Crystal & System & Method & Remark & Reaction energy at infinite separation of the adsorbed species [eV] \\
\hline
the reaction RuO(acac)* → RuO* + acac* on Ru(10-15) & acac: acetylacetonate & optB88-vdW//rev-vdW-DF2 & this method puts whole depositions too far uphill & -0.34 \\